Computed values

F-substituted anatase TiO₂(001), with 3.1 O/nm² of the initially bare surface replaced by 2 F per O, 1.28 nm² slab cell by r2SCAN+rVV10 (remark: from a provisional projection; the starting surface has a lower form) → initial-state average ICOHP of the back bonds to O left unbroken, for surface Ti that gains 1 added F neighbors -4.59 eV, avg. ICOHP (Ti–O back bonds, intact), after modification, surface Ti bound to 1 added F -4.67 eV
hydroxylated rutile SnO₂(110) with 4.7 terminal and 4.7 bridging OH per nm², after replacement of 2.3 OH per nm² by Br, 1.29 nm² slab cell by r2SCAN+rVV10 (remark: from a provisional projection; sensitive to the slab's thickness) → initial-state average ICOHP of the back bonds to O left unbroken, for surface Sn that gains 1 added Br neighbors -4.54 eV, avg. ICOHP (Sn–O back bonds, intact), after modification, surface Sn bound to 1 added Br -4.56 eV
hexagonal La₂O₃(0001), initially bare, with 5.8 O per nm² each replaced by 2 Cl, 1.20 nm² slab cell by r2SCAN+rVV10 (remark: a rebuilt layer, which a real surface needn't reach; from a provisional projection) → initial-state average ICOHP of the back bonds to O left unbroken, for surface La that gains 2 added Cl neighbors -3.61 eV, avg. ICOHP (La–O back bonds, intact), after modification, surface La bound to 2 added Cl -4.13 eV
initially bare amorphous InGaZnO4, after adsorbing 7.7 HBr per nm², 1.16 nm² cell by r2SCAN+rVV10 (remark: a rebuilt layer, which a real surface needn't reach; from a provisional projection; one patch of a glass that a learned potential made) → ICOHP before modification, averaged over the intact back bonds between O and lifted surface In bound to 2 added Br -5.23 eV, ICOHP on the modified surface averaged over the intact backbonds to O neighbors of a raised surface In bearing 2 added Br -3.12 eV
hydroxylated monoclinic ZrO₂(001), with 7.5 bridging OH per nm², after replacing 7.5 OH per nm² by F, 1.07 nm² slab cell by r2SCAN+rVV10 (remark: from a provisional projection) → initial-state average ICOHP of the back bonds to O left unbroken, for surface Zr that gains 2 added F neighbors -4.19 eV, avg. ICOHP (Zr–O back bonds, intact), after modification, surface Zr bound to 2 added F -4.57 eV